Calculated properties

near-interface oxygen vacancy in a-Y₂O₃/a-SiO₂, z = 2.7 Å into a-Y₂O₃ (z = 0 at interface 1), bonding neighbors: 4 Y
functional: HISS
remark: one site in one model; a metastable level in HSE06; the glass itself may hold the carrier; the defect moves or rebonds away from this site; a nearby site is lower; a lower state of another sort isn't counted; a lower structure may be missing; the same calculation in HSE06 missed its lab check
transition level above valence band of amorphous Y2O3 (+2/+1): 4.93 eV